bismuth antimonide (#11), (4,4) superlattice by GGA-PBE -> volumetric mass density 7.956 g/cm³, mean NN distance 2.999 Å, lattice parameter a 11.10 Å, lattice constant b 4.483 Å, lattice constant c 11.90 Å, interaxial angle β in the conventional cell 111.2 deg [observed: BiSb (R-3m): density 8.392 g/cm³ (284.15 K, specific gravity of Bi-Sb alloy)]
FeW (#221), (1,1) superlattice by GGA-PBEsol -> volumetric mass density 15.09 g/cm³, mean NN distance 2.578 Å, lattice parameter a 2.977 Å, average distance d_avg from W to the 8 nearest atoms 2.578 Å, average distance d_avg from Fe to the 8 nearest atoms 2.578 Å
tungsten sulfide selenide (#187), (4,4) superlattice by PBE+D3(BJ) -> volumetric mass density 8.771 g/cm³, mean NN distance 2.462 Å, lattice parameter a 3.215 Å, lattice constant c 24.95 Å, average distance d_avg from Se to the 3 nearest atoms 2.526 Å, average distance d_avg from S to the 3 nearest atoms 2.416 Å
Ti2NbVCr2N6 (#156), (1,1) superlattice by GGA-PBEsol -> volumetric mass density 6.487 g/cm³, mean NN distance 2.068 Å, lattice parameter a 2.972 Å, lattice constant c 14.31 Å, average distance d_avg from Nb to the 6 nearest atoms 2.173 Å, average distance d_avg from V to the 6 nearest atoms 2.071 Å
PtAg4 (#166) by GGA-PBEsol -> volumetric mass density 12.90 g/cm³, mean NN distance 2.816 Å, lattice parameter a 2.816 Å, lattice constant c 35.23 Å, average distance d_avg from Ag to the 12 nearest atoms 2.839 Å
rock-salt caesium bromide (#225) by GGA-PBEsol -> volumetric mass density 3.789 g/cm³, mean NN distance 3.599 Å, lattice parameter a 7.199 Å, average distance d_avg from Br to the 6 nearest atoms 3.599 Å [observed: a = 7.23 Å (β, rock-salt); CsBr (cubic, Pm-3m): density 4400 kg/m³, or 4.4 g/cm³ (298 K)]
Mn2Co2SbAs (#115), (1,1) superlattice by GGA-PBE -> volumetric mass density 7.658 g/cm³, mean NN distance 2.441 Å, lattice parameter a 4.017 Å, lattice constant c 5.702 Å, average distance d_avg from Sb to the 4 nearest atoms 2.539 Å, average distance d_avg from As to the 4 nearest atoms 2.392 Å
HfSn3Se4S4 (#6), (4,4) superlattice by PBE+D3(BJ) -> volumetric mass density 5.631 g/cm³, mean NN distance 2.616 Å, lattice parameter a 6.512 Å, lattice constant b 3.716 Å, lattice constant c 23.86 Å, interaxial angle β in the conventional cell 90.44 deg